Calculated properties

Crystal; Space group; Case; Method; Result
Li2MgZnN2; R3m, rhombohedral; -; PBEsol+SOC; direction-averaged hole mass mh (harmonic mean) 0.464 m_e
Cu2SnTe3; Cmc21, orthorhombic; +1% biaxial strain parallel to (001); MACE-MPA-0 (machine-learned potential); "E_strain 1.359 meV atom⁻¹; mean in-plane stress (negative in compression) 0.728 GPa"